Computed values

gaseous VOBr (name: bromooxovanadium) was studied in ωB97X-D3(BJ), where its distance between V and O equals 1.568 Å, its distance between V and Br equals 2.409 Å and its bromine–vanadium–oxygen angle equals 150 degrees.

gaseous V(O)H (name: hydridooxovanadium) was studied in ωB97X-D3(BJ), where its distance between V and O equals 1.565 Å, its distance between V and H equals 1.733 Å and its hydrogen–vanadium–oxygen angle equals 124 degrees.

Within ωB97X-D3(BJ), gaseous V(OiPr)2 (name: diisopropoxovanadium) is found to have a r(V-O) (center to ligand) of 1.781 Å and an angle between two V–O bonds of 175 degrees.

Within ωB97X-D3(BJ), gaseous V(O)H⁺ (doublet, cation of: hydridooxovanadium) is found to have a distance between V and O of 1.509 Å, a distance between V and H of 1.591 Å and a hydrogen–vanadium–oxygen angle of 100 degrees.

gaseous VOF3⁻ (doublet, anion of: trifluorooxovanadium) was studied in ωB97X-D3(BJ), where its distance between V and O equals 1.588 Å, its r(V-F) (center to ligand) equals 1.831 Å, its smallest fluorine–vanadium–fluorine angle equals 102 degrees, its maximum F–V–F valence angle equals 108 degrees, its minimum F-V-O angle equals 107 degrees and its widest angle at vanadium between V–F and V–O bonds equals 118 degrees.

Within ωB97X-D3(BJ), gaseous VOCl⁺ (doublet, cation of: chlorooxovanadium) is found to have a distance between V and O of 1.513 Å, a distance between V and Cl of 2.100 Å and a chlorine–vanadium–oxygen angle of 116 degrees.

Within ωB97X-D3(BJ), gaseous VO2Cl⁻ (doublet, anion of: chlorodioxovanadium) is found to have a r(V-O) (center to ligand) of 1.624 Å, a distance between V and Cl of 2.295 Å, a chlorine–vanadium–oxygen angle of 121 degrees and an angle between two V–O bonds of 118 degrees.

gaseous V(O)H3 (name: trihydridooxovanadium) was studied in ωB97X-D3(BJ), where its distance between V and O equals 1.532 Å, its r(V-H) (center to ligand) equals 1.625 Å, its angle between two V–H bonds equals 115 degrees and its hydrogen–vanadium–oxygen angle equals 104 degrees.